DFT results

Task: estimate the TASK result for silver interstitial close to the amorphous HfO2/amorphous In3GaZn2O8 interface (0.5 Å into the amorphous In3GaZn2O8 from interface 2, bonded to 4 O at charge +3, bonded to 3 O + 1 Zn at charge +1) (remark: one site in one model; the glass itself may hold the carrier; includes a wider rearrangement of the stack; the same calculation in HSE06 missed its lab check).
Answer: transition level above valence band of amorphous In3GaZn2O8 (+2/+1) 0.23 eV

Q: What does rev-vdW-DF2 give for the elementary step *AlH3(N(CH3)3) → *AlH3 + *N(CH3)3 on the (0001) surface of ruthenium (remark: this method missed its lab check; it probably has a faster way to split)?
A: The activation barrier from the adsorbed reactant is 1.38 eV and the energy of the transition state relative to the gas-phase reactant is -2.78 eV.

Q: What does optB88-vdW//PBE0-D3(BJ) give for the gas-phase reaction HfCp2Cl2 → HfCp2Cl + Cl (remark: not checked against measurements)?
A: The reaction enthalpy at 298 K is 445.2 kJ/mol.

Task: estimate the r²SCAN-D4//ωB97X-D3(BJ) result for the gas-phase dissociative electron attachment e⁻ + GaMe2(OH) → GaMe2⁻ + OH (remark: not checked against measurements).
Answer: thermochemical threshold energy at 0 K 3.65 eV

Q: What does RPBE give for purple plague (AuAl2) in Fm-3m (remark: not checked against measurements)?
A: The squared Drude plasma energy is 56.9 eV².

Q: What does r²SCAN + Landauer transport give for Co on the Al site at the Σ3 (112)[1-10] symmetric tilt grain boundary of CsCl-type NiAl (number of solute atoms per unit GB area = 1.24 nm⁻²) (remark: this method missed its lab check on pure metals' clean boundaries; the functionals differ widely on the added resistance; what a magnetic solute adds depends strongly on the functional; may not be converged)?
A: The specific resistance of one spin channel alone (spin up) is 0.628 fΩ m² and the specific resistance of one spin channel alone (spin down) is 0.800 fΩ m².

Q: What does r²SCAN+rVV10//rev-vdW-DF2 give for the reaction CNH2* → CNH* + H* on Al-terminated Al3Ti(110) (remark: the same calculation in rev-vdW-DF2 missed its lab check)?
A: The activation barrier from the adsorbed reactant is 1.30 eV.

Q: What does HSE06 give for Mn on La's site in hexagonal La2O3 in P-3m1 (net spin 3 μB at charge +1 and 4 μB at charge 0, in a metastable form at charge 0) (remark: one charge is never the lowest (negative U); such values missed their lab check)?
A: The relaxation energy (charge +1, from the geometry of charge 0) is 1.47 eV, the Huang Rhys factor (charge +1, from the geometry of charge 0) is 38, the effective phonon energy (charge +1, along the +1/0 configuration coordinate) is 35 meV, the relaxation energy (charge 0, from the geometry of charge +1) is 1.65 eV, the Huang Rhys factor (charge 0, from the geometry of charge +1) is 46 and the effective phonon energy (charge 0, along the +1/0 configuration coordinate) is 33 meV.

Q: What does HSE06 give for the V_Si-F_i complex in 4H-SiC (4H polytype, charge -1, spin 1, on the hexagonal site of Si, about Cs symmetry, nucleus: F with 1 C at 1.43 Å, part of the defect, 2.41 Å from the atom with the most spin) (remark: in a test radical the isotropic part was over 25% off the all-electron value)?
A: The isotropic ¹⁹F hyperfine coupling a is -83.6 MHz and the axial ¹⁹F hyperfine coupling b (A∥ = a + 2b) is -30.7 MHz.

Task: estimate the rev-vdW-DF2//r²SCAN+rVV10 result for SiMe3(NHSiMe3) adsorbed on β-Si3N4(0001) with 6.0 NH2 and 6.0 NH per nm² (0.67 intact molecules per nm²) (remark: not checked against measurements).
Answer: adsorption energy (negative if bound) -0.55 eV

Q: What does scalar-relativistic PBE0 give for an isolated system of one neutral palladium atom and one neutral gold atom (zero of energy at infinitely separated atoms, lowest electronic state obtained) (remark: not checked against measurements)?
A: The interaction energy (1.5 Å apart) is 30.53 eV, the interaction energy (1.6 Å apart) is 18.99 eV, the interaction energy (1.8 Å apart) is 6.366 eV, the interaction energy (2 Å apart) is 1.072 eV, the interaction energy (2.2 Å apart) is -0.952 eV and the interaction energy (2.4 Å apart) is -1.551 eV.

Task: estimate the r²SCAN result for Pca2₁ ZrO2 with In on 3.12% and Nb on 3.12% of the cation sites (no applied stress, random alloy modelled by one Zr30InNbO64 SQS, single-domain, axis convention: 1 the longest axis, 3 parallel to P on the fluorite-referenced branch) (remark: not checked against measurements).
Answer: elastic constant C11 336 GPa, elastic constant C22 381 GPa, elastic constant C33 375 GPa, elastic constant C23 124 GPa, elastic constant C13 96 GPa and elastic constant C12 128 GPa